Computed values

4H-SiC in P63mc, interstitial F next to interstitial O, 4H polytype, charge +1, on the C site with 4 Si at 1.88 to 1.90 Å, atom: O with 1 C at 1.40 Å and 2 Si at 1.74 to 1.86 Å, part of the defect
functional: HSE06 ΔSCF on r2SCAN geometries
remark: such values missed their lab check
O 1s BE shift referenced to the oxygen-on-carbon defect with charge +2: 0.03 eV

bare TiN(100), reaction Ta(NMe2)5 → Ta(NMe2)4* + NMe2* (Ta(NMe2)5 = pentakis(dimethylamido)tantalum), 1.16 nm² cell
functional: r2SCAN+rVV10
remark: not checked against measurements
ΔE_rxn (separated reactants → adsorbed products, surface annealed): -1.79 eV

gas-phase dissociative electron attachment e⁻ + SnHMe → SnH⁻ + CH3
functional: ωB97M-V//ωB97X-D3(BJ)
remark: not checked against measurements
reaction threshold energy from thermochemistry at 0 K: 1.22 eV

NH2/NH-terminated a-Si3N4 (4.3 NH2 nm⁻², 4.3 NH nm⁻²), Hf atom (bonded to 4 Cl, and to 2 N of the surface) of intact adsorbed HfCl4, surface coverage 0.86 nm⁻²
functional: r2SCAN ΔSCF on r2SCAN+rVV10 geometries
remark: its lab check passed, but had no case like this; one small patch, and a learned potential made the glass; the surface is metastable, as it has a lower form; its calibration, in a metal, may not carry over; less sure, as electrons probably drifted into a level that the hole pulls down; less sure for a transition metal in a compound
Hf 4f7/2 binding energy (referenced to the vacuum level of the adsorbate-free surface, calibrated to one measured line): 21.21 eV

clean tungsten (110) surface, ordered monolayer of the alcohol C18H38O (R-OH → RO* + ½ H2, R = octadecyl), 4.72 molecules per square nanometre, with 1 in the computational cell
functional: optB88-vdW on rev-vdW-DF2 geometries
remark: this kind of calculation missed its lab check; such changes were mostly too negative; noisy by about 0.05 eV
work function shift relative to the uncoated surface: -2.36 eV

amorphous ternary oxide containing gallium and zinc in a mole ratio of 1 to 1, O atom (neighbours Ga at 1.85 Å (which has 4 O), Ga at 1.87 Å (3 O), Ga at 2.00 Å (5 O); 2.74 Å from the defect) at an O vacancy (charge +1; the missing O was bonded to 3 Ga; nearest metals Ga at 1.6 Å, Ga at 1.9 Å, Ga at 2.7 Å, Zn at 3.2 Å and Zn at 3.2 Å)
functional: r2SCAN
remark: a learned potential made the glass; this form is never the stable one in HSE06
s-projected atomic spin population (PAW sphere): 0.006 electrons
p component of the local spin magnetization in the PAW sphere: 0.083 electrons

low quartz (SiO2), As substituting for Si complexed with a Si-site vacancy, charge 0, spin 1/2, about C1 symmetry, nucleus: O with 1 O at 1.33 Å, part of the defect and with the most spin
functional: HSE06
integrated p spin density inside the atomic PAW sphere: 0.597 electrons

an extra Al atom in amorphous Al2SiO5, charge 0, mean over cells
functional: r2SCAN
remark: a learned potential made the glass
q_Bader(Al) at the migration saddle: 1.79 e
saddle-point net spin moment for migration: 1 Bohr magnetons
nearest-neighbour distance of Al at the migration saddle point: 1.81 Å
elastic strain energy of the glass network at the migration transition state: 7.37 eV

clean (010) face of orthorhombic NiSi (Pnma, shortest axis b), Ge atom (in Cl2Ge; bonded to 2 Cl, and to Ni of the surface) of reacted GeCl4 (split into Cl3Ge (on Ni and Si) and Cl (on Si)), surface coverage 0.89 nm⁻²
functional: r2SCAN ΔSCF on r2SCAN+rVV10 geometries
remark: not checked against measurements; the thin slab distorts; the surface is metastable, as it has a lower form; a 3p hole stands in for the 3d one; other products may be lower
Ge 3d5/2 binding energy shift relative to Ge bonded to 4 Cl in gas-phase GeCl4, with the work function of the adsorbate-free surface added: -4.27 eV
Ge 3d5/2 BE shift due to initial-state effects, relative to Ge with bonds to 4 Cl in GeCl4 vapor, with the adsorbate-free surface's WF added: -1.15 eV
core-hole screening part of ΔEB(Ge 3d5/2) relative to Ge coordinated by 4 Cl in GeCl4(g), with the adsorbate-free work function Φ added: -3.12 eV

splitting of surface-bound Si2H6 into 2 surface-bound SiH3 fragments on the (110) face of molybdenum already carrying 4.5 N(CH3)2 per square nanometer, surface cell area 1.12 nm²
functional: r2SCAN+rVV10//rev-vdW-DF2
remark: the same calculation in rev-vdW-DF2 missed its lab check on clean surfaces' barriers; only an estimate, as no saddle converged
Ea,app (from the gas-phase reactant): 0.36 eV

Co(CH3N(CH3)CH2CHN(CH3)CH3)Cl adsorbed on Co(0001)
functional: r2SCAN+rVV10//rev-vdW-DF2
remark: the same calculation in rev-vdW-DF2 missed its lab check
formation energy relative to Co(s), CH4(g), NH3(g), HCl(g) and H2(g): 4.31 eV

pristine Ru(0001) compared to a-HfO2 with a surface OH density of 6.7 per nm², initial uptake of dichlorobis(cyclopentadienyl)hafnium after the inhibitor (dimethylamino)trimethylsilane (100 Pa; a full layer wherever it stays), P_prec = 10 Pa
functional: transition-state theory on r2SCAN+rVV10 (no better than guessing on published processes)
remark: this method missed its lab check on sticking probabilities; first steps on ideal surfaces, not a film's selectivity; one patch of a glass that a learned potential made; this approach missed its lab check on selectivity; uptake on HfO2 is rough; uptake on Ru(0001) may be too high
log10 of the uptake selectivity for Ru(0001) over HfO2 (ratio of rates) at 150 °C: 23.8
log10 of the uptake selectivity for Ru(0001) over HfO2 (ratio of rates) at 250 °C: 19.0

one Li interstitial in organosilicate glass (SiCOH) with one CH3 per Si, q = +1, EF = Eg/2 above the VBM, average of the lowest-energy sites of all cells
functional: r2SCAN+rVV10 on r2SCAN geometries
remark: not checked against measurements; the glass is a bond-switching model
formation energy with μ_Li = E(bulk Li): -1.39 eV
solution energy relative to a free lithium atom: -3.01 eV

rock-salt TaC, at the r2SCAN equilibrium geometry
functional: PBEsol + Boltzmann transport with a constant mean free path
remark: the same calculation in r2SCAN missed its lab check
ordinary Hall coefficient R0 in the weak-field limit at 295 K (negative for electron-like carriers): -0.941 ×10⁻¹⁰ m³/C

Zn on free-standing 1L h-BN with a V_B whose 3 under-coordinated rim atoms are replaced by O, relaxed adsorbed position, 71 atoms per periodic cell of the sheet
functional: HSE06+rVV10 on r2SCAN+rVV10 geometries
HOMO energy relative to the vacuum level on the atom's side: -5.84 eV
lowest unoccupied level relative to vacuum on the atom side: -1.13 eV

5-layer stack of MoS2 in AbA BcB CbC BcB CbC stacking, site letters run upward through the stack, cations lowercase and anions uppercase
functional: optB86b-vdW
remark: not checked against measurements
lattice constant set equal to that of the freestanding monolayer: 3.161 Å
binding energy per interface between layers: 25.31 meV Å⁻²
potential step (top vacuum minus bottom vacuum): -58.2 mV
2D sheet polarization normal to the plane (positive toward the top): -0.515 pC/m